DFT results

hybrid DFT (HSE06) run on CaMgCd₂O₄ [Cmmm] finished: formation energy referenced to the Cmmm phases of CaMg₃O₄ and CaCd₃O₄ = 26.29 meV per atom